wurtzite GaN with Be on 12.5% of the cation sites and Si on 12.5% of the cation sites, stress-free, one quasi-random Ga36Be6Si6N48 cell, single domain | r2SCAN+rVV10 (remark: not checked against measurements) | piezoelectric coefficient e33 0.54 C m⁻² | piezoelectric coefficient e31 -0.37 C m⁻² | piezoelectric coefficient e15 -0.25 C m⁻² | clamped-film piezoelectric coefficient e31,f -0.50 C m⁻²
Si-doped wurtzite Al₀.₇₅Sc₀.₂₅N with Si on 6.25% of cation sites and charge-compensating vacancies on 2.08% of cation sites, (0001)-oriented film at -3% biaxial strain, single Al₃₂Sc₁₂Si₃N₄₈ special quasirandom structure, monodomain | DFT (LDA) (remark: not checked against measurements) | piezoelectric coefficient e33 1.58 C m⁻² | piezoelectric coefficient e31 -0.76 C m⁻² | piezoelectric coefficient e15 -0.57 C m⁻² | clamped-film piezoelectric coefficient e31,f -1.44 C m⁻²
polar Pca2₁ ZrO₂ containing Al on 6.25% of cation sites together with compensating O-site vacancies on 1.56% of O sites, (111) film with εxx = εyy = +2% in the film plane, one quasirandom Zr₃₀Al₂O₆₃ supercell, monodomain, index 1 for the long axis, index 3 for the polarization direction relative to fluorite | DFT-PBEsol (remark: not checked against measurements; functionals disagree widely) | piezoelectric coefficient e33 -1.92 C m⁻²
wurtzite ZnO with Mg on 50% of the cation sites, with the dopants filling whole columns along c, stress-free, Zn24Mg24O48 cell, single domain | r2SCAN+rVV10 (remark: not checked against measurements) | piezoelectric coefficient e33 1.51 C m⁻² | piezoelectric coefficient e31 -0.65 C m⁻² | piezoelectric coefficient e15 -0.47 C m⁻² | clamped-film piezoelectric coefficient e31,f -1.52 C m⁻²
polar orthorhombic (Pca21) Hf0.5Zr0.5O2 with Sc on 12.5% of the cation sites and compensating vacancies on 3.12% of the O sites, stress-free, one quasi-random Hf14Zr14Sc4O62 cell, single domain, axis 1 the long one and 3 along the polarization as counted from fluorite | r2SCAN+rVV10 (remark: not checked against measurements; functionals disagree widely) | piezoelectric coefficient e33 -0.05 C m⁻²
wurtzite AlN with In on 8.33% of the cation sites and Lu on 8.33% of the cation sites, stress-free, one quasi-random Al40In4Lu4N48 cell, single domain | DFT-HSE06 (remark: not checked against measurements) | piezoelectric coefficient e33 1.57 C m⁻² | piezoelectric coefficient e31 -0.62 C m⁻² | piezoelectric coefficient e15 -0.34 C m⁻² | clamped-film piezoelectric coefficient e31,f -1.17 C m⁻²
O-deficient orthorhombic Pca2_1 ZrO₂ with uncompensated vacancies on 6.25% of the O sites, zero external stress, Zr₃₂O₆₀ periodic cell, one domain, index 1 for the long axis and 3 for the polar axis, pointing along P relative to fluorite | DFT-HSE06 (remark: not checked against measurements) | piezoelectric coefficient e33 -2.04 C m⁻² | piezoelectric coefficient e31 -1.57 C m⁻² | piezoelectric coefficient e32 -1.64 C m⁻² | piezoelectric coefficient e15 -0.24 C m⁻² | piezoelectric coefficient e24 0.62 C m⁻²
Sc-substituted wurtzite AlN (41.7% cation-site substitution), (0001)-oriented film at -3% biaxial strain, single Al₂₈Sc₂₀N₄₈ special quasirandom structure, monodomain | DFT-r2SCAN (remark: not checked against measurements) | piezoelectric coefficient e33 1.52 C m⁻² | piezoelectric coefficient e31 -0.75 C m⁻² | piezoelectric coefficient e15 -0.44 C m⁻² | clamped-film piezoelectric coefficient e31,f -1.55 C m⁻²
polar Pca2₁ Hf₀.₅Zr₀.₅O₂ containing La on 6.25% of cation sites together with compensating O-site vacancies on 1.56% of O sites, (111) film with εxx = εyy = 0% in the film plane, one quasirandom Hf₁₅Zr₁₅La₂O₆₃ supercell, monodomain, index 1 for the long axis, index 3 for the polarization direction relative to fluorite | r2SCAN+rVV10 (remark: not checked against measurements) | piezoelectric coefficient e33 -1.48 C m⁻² | piezoelectric coefficient e31 -1.58 C m⁻² | piezoelectric coefficient e32 -1.71 C m⁻² | piezoelectric coefficient e15 -0.29 C m⁻² | piezoelectric coefficient e24 0.63 C m⁻²
wurtzite GaN with Mg on 8.33% of the cation sites and Hf on 8.33% of the cation sites, (0001) film at +2% biaxial strain, one quasi-random Ga40Mg4Hf4N48 cell, single domain | DFT-r2SCAN (remark: not checked against measurements) | piezoelectric coefficient e33 1.51 C m⁻² | piezoelectric coefficient e31 -0.29 C m⁻² | piezoelectric coefficient e15 -0.16 C m⁻² | clamped-film piezoelectric coefficient e31,f -0.80 C m⁻²
polar orthorhombic (Pca21) Hf0.5Zr0.5O2 with Sb on 18.8% of the cation sites and compensating vacancies on 4.69% of the O sites, stress-free, one quasi-random Hf13Zr13Sb6O61 cell, single domain, axis 1 the long one and 3 along the polarization as counted from fluorite | r2SCAN+rVV10 (remark: not checked against measurements) | piezoelectric coefficient e33 -0.99 C m⁻² | piezoelectric coefficient e31 -1.60 C m⁻² | piezoelectric coefficient e32 -1.24 C m⁻² | piezoelectric coefficient e15 -0.43 C m⁻² | piezoelectric coefficient e24 0.42 C m⁻²
wurtzite AlN co-doped with Ca (16.7% of cation sites) and Si (16.7% of cation sites), fully relaxed, single Al₃₂Ca₈Si₈N₄₈ SQS, single domain | DFT-r2SCAN (remark: not checked against measurements; functionals disagree widely) | piezoelectric coefficient e33 0.85 C m⁻²
hexagonal wurtzite AlN having Zn on 12.5% of its cation sites and compensating vacancies on 4.17% of its N sites, fully relaxed, single Al₄₂Zn₆N₄₆ SQS, single domain | DFT-PBEsol (remark: not checked against measurements) | piezoelectric coefficient e33 1.51 C m⁻² | piezoelectric coefficient e31 -0.58 C m⁻² | piezoelectric coefficient e15 -0.34 C m⁻² | clamped-film piezoelectric coefficient e31,f -1.06 C m⁻²
polar orthorhombic (Pca21) HfO2 with Cd on 6.25% of the cation sites and compensating vacancies on 3.12% of the O sites, stress-free, one quasi-random Hf30Cd2O62 cell, single domain, axis 1 the long one and 3 along the polarization as counted from fluorite | r2SCAN+rVV10 (remark: not checked against measurements) | piezoelectric coefficient e33 -1.14 C m⁻² | piezoelectric coefficient e31 -1.18 C m⁻² | piezoelectric coefficient e32 -1.36 C m⁻² | piezoelectric coefficient e15 -0.13 C m⁻² | piezoelectric coefficient e24 0.52 C m⁻²
polar Pca2₁ Hf₀.₅Zr₀.₅O₂ containing La on 12.5% of cation sites together with compensating O-site vacancies on 3.12% of O sites, (111) film with εxx = εyy = 0% in the film plane, one quasirandom Hf₁₄Zr₁₄La₄O₆₂ supercell, monodomain, index 1 for the long axis, index 3 for the polarization direction relative to fluorite | DFT-PBEsol (remark: not checked against measurements; functionals disagree widely) | piezoelectric coefficient e33 -0.45 C m⁻²
wurtzite GaN co-doped with Ca (16.7% of cation sites) and Si (16.7% of cation sites), fully relaxed, single Ga₃₂Ca₈Si₈N₄₈ SQS, single domain | DFT (LDA) (remark: not checked against measurements; functionals disagree widely) | piezoelectric coefficient e33 0.90 C m⁻²
La-substituted wurtzite GaN (8.33% cation-site substitution), (0001)-oriented film at +3% biaxial strain, single Ga₄₄La₄N₄₈ special quasirandom structure, monodomain | DFT-r2SCAN (remark: not checked against measurements) | piezoelectric coefficient e33 1.22 C m⁻² | piezoelectric coefficient e31 -0.16 C m⁻² | piezoelectric coefficient e15 -0.15 C m⁻² | clamped-film piezoelectric coefficient e31,f -0.52 C m⁻²
wurtzite ZnO with Li on 8.33% of the cation sites and Al on 8.33% of the cation sites, stress-free, one quasi-random Zn40Li4Al4O48 cell, single domain | r2SCAN+rVV10 (remark: not checked against measurements) | piezoelectric coefficient e33 1.28 C m⁻² | piezoelectric coefficient e31 -0.68 C m⁻² | piezoelectric coefficient e15 -0.50 C m⁻² | clamped-film piezoelectric coefficient e31,f -1.35 C m⁻²
polar orthorhombic (Pca21) HfO2 with Gd on 12.5% of the cation sites and Ta on 12.5% of the cation sites, stress-free, one quasi-random Hf24Gd4Ta4O64 cell, single domain, axis 1 the long one and 3 along the polarization as counted from fluorite | r2SCAN+rVV10 (remark: not checked against measurements) | piezoelectric coefficient e33 -1.71 C m⁻² | piezoelectric coefficient e31 -1.91 C m⁻² | piezoelectric coefficient e32 -1.59 C m⁻² | piezoelectric coefficient e15 -0.28 C m⁻² | piezoelectric coefficient e24 0.73 C m⁻²
polar orthorhombic (Pca21) ZrO2 with Sc on 6.25% of the cation sites and compensating vacancies on 1.56% of the O sites, (111) film at +3% biaxial strain, one quasi-random Zr30Sc2O63 cell, single domain, axis 1 the long one and 3 along the polarization as counted from fluorite | DFT-r2SCAN (remark: not checked against measurements; the polar phase is strongly distorted) | piezoelectric coefficient e33 -2.83 C m⁻² | piezoelectric coefficient e31 -5.09 C m⁻² | piezoelectric coefficient e32 -4.24 C m⁻² | piezoelectric coefficient e15 -0.38 C m⁻² | piezoelectric coefficient e24 1.10 C m⁻²
HfO₂ in the polar orthorhombic Pca2_1 structure with Al replacing 6.25% and Y replacing 6.25% of the cations, charge-balanced by vacancies on 3.12% of the O sites, 0 GPa, Hf₂₈Al₂Y₂O₆₂ quasirandom supercell, single configuration, single domain, 1-axis on the long axis, 3-axis on the polarization vector as defined from cubic fluorite | DFT-PBEsol (remark: not checked against measurements; the polar phase is strongly distorted) | piezoelectric coefficient e33 -0.89 C m⁻² | piezoelectric coefficient e31 -0.41 C m⁻² | piezoelectric coefficient e32 -0.90 C m⁻² | piezoelectric coefficient e15 0.23 C m⁻² | piezoelectric coefficient e24 1.26 C m⁻²
polar orthorhombic (Pca21) Hf0.5Zr0.5O2 with Eu on 6.25% of the cation sites and compensating vacancies on 1.56% of the O sites, stress-free, one quasi-random Hf15Zr15Eu2O63 cell, single domain, axis 1 the long one and 3 along the polarization as counted from fluorite | r2SCAN+rVV10 (remark: not checked against measurements) | piezoelectric coefficient e33 -1.55 C m⁻² | piezoelectric coefficient e31 -1.41 C m⁻² | piezoelectric coefficient e32 -1.68 C m⁻² | piezoelectric coefficient e15 -0.21 C m⁻² | piezoelectric coefficient e24 0.65 C m⁻²
polar orthorhombic (Pca21) ZrO2 with Y on 6.25% of the cation sites and F on 3.12% of the anion sites, stress-free, one quasi-random Zr30Y2O62F2 cell, single domain, axis 1 the long one and 3 along the polarization as counted from fluorite | DFT (LDA) (remark: not checked against measurements) | piezoelectric coefficient e33 -1.66 C m⁻² | piezoelectric coefficient e31 -1.11 C m⁻² | piezoelectric coefficient e32 -1.62 C m⁻² | piezoelectric coefficient e15 -0.17 C m⁻² | piezoelectric coefficient e24 0.75 C m⁻²
polar Pca2₁ HfO₂ containing Sr on 6.25% of cation sites together with compensating O-site vacancies on 3.12% of O sites, (001) film with εxx = εyy = 0% in the film plane, one quasirandom Hf₃₀Sr₂O₆₂ supercell, monodomain, index 1 for the long axis, index 3 for the polarization direction relative to fluorite | r2SCAN+rVV10 (remark: not checked against measurements) | piezoelectric coefficient e33 -1.39 C m⁻² | piezoelectric coefficient e31 -1.34 C m⁻² | piezoelectric coefficient e32 -1.65 C m⁻² | piezoelectric coefficient e15 -0.29 C m⁻² | piezoelectric coefficient e24 0.47 C m⁻²